Calculated properties

amorphous InGaZnO₄ (a-InGaZnO₄), O atom (bonded to 2 In and 1 Zn; 3.47 Å from the defect) at interstitial H (charge +1; as a hydroxyl; nearest metals Ga at 2.4 Å, Ga at 2.7 Å, Zn at 2.7 Å, Ga at 2.8 Å and Ga at 3.2 Å); r²SCAN (remark: not checked against measurements; a learned potential made the glass; includes a lasting rearrangement of the glass; without the cell's charged background, about 0.2 eV higher per unit of positive charge; with the core hole its sign may differ); initial-state O 1s binding energy relative to the average for oxygen in the defect-free film: -0.54 eV; initial-state ΔBE(O 1s) vs. the same atom without the defect: 0.12 eV
a-In–Ga–Zn–O with cation ratio In:Ga:Zn = 1:1:4, O atom (bonded to 4 Zn; 2.91 Å from the defect) at an O vacancy holding one H (charge -1; as H on metal; the missing O was bonded to 2 Ga and 1 Zn; nearest metals Ga at 1.8 Å, Zn at 1.9 Å, Ga at 2.7 Å, Ga at 3.1 Å and Ga at 3.4 Å); r²SCAN (remark: not checked against measurements; a learned potential made the glass; it may ionize in a larger cell; metals trap two of the electrons, and in HSE06 such forms are almost never as stable as charge +1; without the cell's charged background, about 0.2 eV higher per unit of positive charge; with the core hole its sign may differ); initial-state O 1s binding energy relative to the average for oxygen in the defect-free film: -0.03 eV; initial-state ΔBE(O 1s) vs. the same atom without the defect: -0.04 eV
a-In–Ga–Zn–O with cation ratio In:Ga:Zn = 4:2:3, O atom (bonded to 2 In, 1 Ga and 1 Zn; 3.24 Å from the defect) at an O vacancy holding one H (charge +1; as H on metal; the missing O was bonded to 1 In, 1 Ga and 2 Zn; nearest metals Zn at 1.9 Å, Zn at 2.0 Å, Ga at 2.9 Å, Ga at 3.0 Å and In at 3.7 Å); r²SCAN (remark: not checked against measurements; a learned potential made the glass; includes a lasting rearrangement of the glass; without the cell's charged background, about 0.2 eV higher per unit of positive charge; with the core hole its sign may differ); initial-state O 1s binding energy relative to the average for oxygen in the defect-free film: 0.50 eV; initial-state ΔBE(O 1s) vs. the same atom without the defect: -0.15 eV
amorphous In-Zn oxide (In:Zn = 1:2), O atom (bonded to 4 Zn; to 2 In and 3 Zn without the defect; 3.82 Å from the defect) at an O vacancy holding one H (charge +1; as H on metal; the missing O was bonded to 4 In; nearest metals In at 1.9 Å, In at 2.2 Å, In at 2.5 Å, Zn at 2.9 Å and In at 2.9 Å); r²SCAN (remark: not checked against measurements; a learned potential made the glass; without the cell's charged background, about 0.2 eV higher per unit of positive charge; with the core hole its sign may differ); initial-state O 1s binding energy relative to the average for oxygen in the defect-free film: 0.21 eV; initial-state ΔBE(O 1s) vs. the same atom without the defect: -0.43 eV
amorphous Ga₂O₃ (a-Ga₂O₃), O atom (bonded to 3 Ga; to 4 Ga without the defect; 2.44 Å from the defect) at an O vacancy (charge +2; the missing O was bonded to 3 Ga; nearest metals Ga at 2.1 Å, Ga at 2.1 Å, Ga at 2.3 Å, Ga at 2.7 Å and Ga at 3.1 Å); r²SCAN (remark: not checked against measurements; a learned potential made the glass; without the cell's charged background, about 0.2 eV higher per unit of positive charge; with the core hole its sign may differ); initial-state O 1s binding energy relative to the average for oxygen in the defect-free film: 0.16 eV; initial-state ΔBE(O 1s) vs. the same atom without the defect: -0.25 eV
a-In–Ga–Zn–O with cation ratio In:Ga:Zn = 5:1:6, O atom (bonded to 2 In and 2 Zn; 3.73 Å from the defect) at an O vacancy (charge +2; the missing O was bonded to 1 In and 3 Zn; nearest metals Zn at 1.8 Å, Zn at 2.4 Å, Zn at 2.5 Å, Zn at 2.9 Å and In at 3.2 Å); r²SCAN (remark: not checked against measurements; a learned potential made the glass; without the cell's charged background, about 0.2 eV higher per unit of positive charge; with the core hole its sign may differ); initial-state O 1s binding energy relative to the average for oxygen in the defect-free film: -0.21 eV; initial-state ΔBE(O 1s) vs. the same atom without the defect: -0.17 eV
a-GaZnO (Ga:Zn = 1:2), O atom (bonded to 1 Ga and 3 Zn; 3.94 Å from the defect) at an O vacancy holding one H (charge +1; as H on metal; the missing O was bonded to 2 Ga and 1 Zn; nearest metals Ga at 1.8 Å, Zn at 1.9 Å, Zn at 2.5 Å, Ga at 3.2 Å and Zn at 3.6 Å); r²SCAN (remark: not checked against measurements; a learned potential made the glass; includes a lasting rearrangement of the glass; without the cell's charged background, about 0.2 eV higher per unit of positive charge; with the core hole its sign may differ); initial-state O 1s binding energy relative to the average for oxygen in the defect-free film: 0.48 eV; initial-state ΔBE(O 1s) vs. the same atom without the defect: 0.07 eV
a-In–Ga–Zn–O with cation ratio In:Ga:Zn = 1:3:2, O atom (neighbours Ga at 1.85 Å (which has 4 O), Ga at 1.93 Å (4 O), Zn at 1.97 Å (4 O); 3.58 Å from the defect) at an O vacancy holding one H (charge -1; as H on metal; the missing O was bonded to 2 In and 1 Ga; nearest metals Ga at 1.8 Å, In at 1.8 Å, In at 2.0 Å, Ga at 3.2 Å and Ga at 3.2 Å); r²SCAN (remark: not checked against measurements; a learned potential made the glass; it may ionize in a larger cell; metals trap two of the electrons, and in HSE06 such forms are almost never as stable as charge +1; without the cell's charged background, about 0.2 eV higher per unit of positive charge; with the core hole its sign may differ); initial-state O 1s binding energy relative to the average for oxygen in the defect-free film: 0.36 eV; initial-state ΔBE(O 1s) vs. the same atom without the defect: -0.62 eV
a-InGaO (In:Ga = 2:1), O atom (bonded to 2 In and 1 Ga; 3.38 Å from the defect) at an O vacancy (charge 0; the missing O was bonded to 1 In and 2 Ga; nearest metals In at 1.7 Å, Ga at 1.8 Å, Ga at 2.5 Å, Ga at 3.3 Å and In at 3.4 Å); r²SCAN (remark: not checked against measurements; a learned potential made the glass; includes a lasting rearrangement of the glass; with the core hole its sign may differ); initial-state O 1s binding energy relative to the average for oxygen in the defect-free film: -0.41 eV; initial-state ΔBE(O 1s) vs. the same atom without the defect: 0.04 eV
a-In–Ga–Zn–O with cation ratio In:Ga:Zn = 3:1:2, O atom (bonded to 2 In and 1 Ga; to 3 In and 1 Ga without the defect; 1.92 Å from the defect) at an O vacancy (charge +2; the missing O was bonded to 2 In, 1 Ga and 1 Zn; nearest metals In at 2.1 Å, In at 2.3 Å, Ga at 2.4 Å, Zn at 2.9 Å and Ga at 3.3 Å); r²SCAN (remark: not checked against measurements; a learned potential made the glass; includes a lasting rearrangement of the glass; without the cell's charged background, about 0.2 eV higher per unit of positive charge; with the core hole its sign may differ); initial-state O 1s binding energy relative to the average for oxygen in the defect-free film: 0.48 eV; initial-state ΔBE(O 1s) vs. the same atom without the defect: 0.23 eV
a-In–Ga–Zn–O with cation ratio In:Ga:Zn = 2:3:1, O atom (bonded to 2 In and 2 Ga; 2.80 Å from the defect) at an O vacancy (charge +2; the missing O was bonded to 1 In and 2 Ga; nearest metals In at 2.2 Å, Ga at 2.2 Å, Ga at 2.3 Å, In at 3.4 Å and Zn at 3.4 Å); r²SCAN (remark: not checked against measurements; a learned potential made the glass; without the cell's charged background, about 0.2 eV higher per unit of positive charge; with the core hole its sign may differ); initial-state O 1s binding energy relative to the average for oxygen in the defect-free film: 0.78 eV; initial-state ΔBE(O 1s) vs. the same atom without the defect: 0.58 eV
a-In–Ga–Zn–O with cation ratio In:Ga:Zn = 1:3:6, O atom (bonded to 1 Ga and 3 Zn; 2.62 Å from the defect) at interstitial H (charge -1; as H on metal; nearest metals Zn at 1.6 Å, Ga at 2.4 Å, Zn at 2.8 Å, Zn at 2.9 Å and Zn at 3.0 Å); r²SCAN (remark: not checked against measurements; a learned potential made the glass; usually not the lowest form at this charge; without the cell's charged background, about 0.2 eV higher per unit of positive charge; with the core hole its sign may differ); initial-state O 1s binding energy relative to the average for oxygen in the defect-free film: -0.09 eV; initial-state ΔBE(O 1s) vs. the same atom without the defect: -0.08 eV